H-terminated Si(111) except at the reaction site, reaction Ge2H6(g) → Ge2H5* + H* (dissociative adsorption) at two neighbouring top atoms (bare Si and bare Si), 1.15 nm² simulation cell / HSE06-D3(BJ)//r2SCAN+rVV10 (remark: r2SCAN+rVV10 missed its lab check on barriers) / activation barrier (from the adsorbed state): 0.11 eV / transition-state energy (relative to the separated reactants): -0.43 eV / reverse barrier: 2.52 eV
SiO₂ glass, reaction Si-O + NH3 → Si-NH2 + H-O of one molecule with one Si-O bond, typical-bond average, N = 3 / PBE0-D3(BJ) on r2SCAN+rVV10 geometries (remark: barely checked against measurements; a learned potential made the glass; probably about 0.2 eV too low, to judge by coupled cluster on molecules; at some sites it includes the molecule's move from another atom, where it may react more easily) / activation barrier (from the molecule's lowest state beside the bond): 2.17 eV
H-covered Si(001)-2×1, reaction Si3H8(g) + H* → SiH3* + Si2H6(g) (exchange with a surface group; the molecule's Si atom gives one of its own H atoms to the leaving group, and takes the surface's) at a surface Ge atom next to Ge, 2.36 nm² cell / HSE06-D3(BJ)//r2SCAN+rVV10 (remark: not checked against measurements) / activation barrier (from the adsorbed state): 1.95 eV / transition-state energy (relative to the separated reactants): 1.29 eV / reverse barrier (from the adsorbed products): 2.08 eV / overall barrier (largest rise from any state to a later one, desorption included): 1.95 eV
bare rutile TiO2(110), ligand transfer O* + Hacac → O-H* + acac*, which hands acac to a top Ti atom (originally bonded to 5 O), 1.15 nm² cell / r2SCAN+rVV10 (remark: not checked against measurements; sensitive to the slab's thickness) / activation barrier (from the adsorbed state): 0.38 eV / transition-state energy (relative to the separated reactants): -1.31 eV / reverse barrier: 0.96 eV / overall barrier (largest rise from any state to a later one): 0.38 eV
clean (0001) facet of Ru, reaction Ru(EtCp)(dmpd) → C14H19Ru* + H* (by C-H scission; Ru(EtCp)(dmpd) = (2,4-dimethylpentadienyl)(ethylcyclopentadienyl)ruthenium), 1.01 nm² periodic slab model / RPBE//r2SCAN+rVV10 (remark: r2SCAN+rVV10 missed its lab check on barriers; a lower path may exist; crowded by its periodic images; the adsorbed molecule has a nearly broken bond) / activation barrier (from the adsorbed state): 0.75 eV
F/NH-terminated amorphous Si₃N₄ (4.3 F nm⁻², 4.3 NH nm⁻²), reaction Mo(CO)6 → Mo(CO)5* + CO, 1.16 nm² periodic slab model / rev-vdW-DF2//r2SCAN+rVV10 (remark: r2SCAN+rVV10 missed its lab check on barriers; its edge-sharing tetrahedra may be unusually reactive; one patch of a glass that a learned potential made; the slab has a lower form) / activation barrier (from the adsorbed state): 1.38 eV / transition-state energy (relative to the separated reactants): 0.89 eV
Al₂O₃ glass, reaction Al-O + H2O → Al-OH + H-O of one molecule with one Al-O bond, scission of a representative 1.79 Å bond, with 4 O around the attacked aluminum and 3 Al around the leaving oxygen, whose other bonds lie 125° and 134° from it / PBE0-D3(BJ) on r2SCAN+rVV10 geometries (remark: barely checked against measurements; a learned potential made the glass; other bonds change too; probably about 0.2 eV too low, to judge by coupled cluster on molecules; the search is unsure in glasses with a metal; includes the molecule's move from another atom, where it may react more easily; the attacked bond doesn't fully break) / activation barrier (from the molecule's lowest state beside the bond): 2.02 eV
clean (111) facet of Cu, reaction EtI → I* + C2H5* (EtI = iodoethane), 0.88 nm² periodic slab model / r2SCAN+rVV10 (remark: this method missed its lab check on barriers) / activation barrier (from the adsorbed state): 0.26 eV / transition-state energy (relative to the separated reactants): -0.61 eV
5-fold site of α-AlF₃(01-12), ligand transfer F* + AlCl3 → Cl* + AlFCl2, which hands Cl to a top Al atom (originally bonded to 5 F), in-plane supercell area: 1.92 nm2 / HSE06-D3(BJ)//r2SCAN+rVV10 (remark: r2SCAN+rVV10 missed its lab check on barriers; no saddle was found; the ligand ends on another atom) / activation barrier (from the adsorbed state): 2.80 eV
H/4H-SiC(0001) at a coverage of one H on every surface Si site, etch step (*C)3SiH + CF3(g) → (*C)3Si• + CHF3(g) (CF3• taking H), lateral cell size: 0.98 nm² / r2SCAN+rVV10 (remark: this method missed its lab check on barriers; on the hexagonally stacked one of this polytype's two terraces; semilocal DFT tends to lower or remove radicals' barriers) / activation barrier (from the adsorbed state): 0.13 eV / transition-state energy (relative to the separated reactants): -0.04 eV / reverse barrier (from the adsorbed products): 0.80 eV / overall barrier (largest rise from any state to a later one, desorption included): 0.15 eV
clean (111) facet of Pt, reaction RuO4 → RuO3* + O*, 1.07 nm² periodic slab model / rev-vdW-DF2//r2SCAN+rVV10 (remark: r2SCAN+rVV10 missed its lab check on barriers; a structure isn't fully relaxed; its electronic state is in doubt) / activation barrier (from the adsorbed state): 0.64 eV / transition-state energy (relative to the separated reactants): -1.13 eV
TiN(111), with a full layer of O in the places of the next N, and H on one O in three, carrying the product of Mo(CO)6 → Mo(CO)5* + CO, reaction Mo(CO)5* + H2 → Mo(CO)5(H2) (which leaves the surface), 0.93 nm² periodic slab model / optB88-vdW//r2SCAN+rVV10 (remark: not checked against measurements; the precursor's own reaction is doubtful) / activation barrier (from the adsorbed state): 0.85 eV / transition-state energy (relative to the separated reactants): 0.71 eV / reaction energy (from the separated reactants to the adsorbed products): 0.14 eV